wurtzite aluminium nitride, pair made of Al-site Ge and Al-site Ca, charge +1, spin 1/2, about C1 symmetry, nucleus: N with 4 Al at 1.86 to 1.91 Å, 2.79 Å from the atom with the most spin by r²SCAN on HSE06 geometries (remark: in a test radical the isotropic part was over 25% off the all-electron value) => a_iso(¹⁴N) 4.66 MHz, dipolar hyperfine coupling T of ¹⁴N (A∥ = A_iso + 2T) 3.53 MHz
hexagonal boron nitride, pair made of B-site Si and N-site O, at the measured lattice, charge +1, spin 1/2, about Cs symmetry, nucleus: N with 2 B at 1.43 to 1.44 Å and 1 Si at 1.68 Å, 1.68 Å from the atom with the most spin, mean of 2 alike by DD-PBE0 on HSE06 geometries => a_iso(¹⁴N) 18.3 MHz, dipolar hyperfine coupling T of ¹⁴N (A∥ = A_iso + 2T) 3.79 MHz, CQ(¹⁴N) -1.31 MHz, integrated spin magnetization in the atom's Voronoi volume 0.065 electrons
disilicon dinitride oxide (Si2N2O) [Cmc21], pair made of Si-site B and Si-site Al, charge -1, spin 1/2, about C1 symmetry, nucleus: N with 1 B at 1.62 Å, 1 Si at 1.77 Å and 1 Al at 1.90 Å, with the most spin by DD-PBE0 on HSE06 geometries => a_iso(¹⁴N) 30.1 MHz, dipolar hyperfine coupling T of ¹⁴N (A∥ = A_iso + 2T) 40.0 MHz, CQ(¹⁴N) 5.00 MHz, integrated spin magnetization in the atom's Voronoi volume 0.859 electrons
wurtzite gallium mononitride [P63mc], pair made of N-site O and Ga-site Fe, charge 0, spin 2, about Cs symmetry, nucleus: N with 3 Ga at 1.90 to 1.92 Å and 1 Fe at 2.07 Å, 2.07 Å from the atom with the most spin by PBEsol on HSE06 geometries => a_iso(¹⁴N) 3.40 MHz, dipolar hyperfine coupling T of ¹⁴N (A∥ = A_iso + 2T) 0.76 MHz, CQ(¹⁴N) -0.90 MHz, integrated spin magnetization in the atom's Voronoi volume 0.080 electrons
β-Si3N4 [P63/m], Cd on Si's site, charge -1, spin 1/2, about Cs symmetry, nucleus: N with 3 Si at 1.72 to 1.74 Å, 2.73 Å from the atom with the most spin, mean of 2 alike by PBEsol on HSE06 geometries => a_iso(¹⁴N) 0.74 MHz, dipolar hyperfine coupling T of ¹⁴N (A∥ = A_iso + 2T) 1.67 MHz, CQ(¹⁴N) -2.11 MHz, integrated spin magnetization in the atom's Voronoi volume 0.028 electrons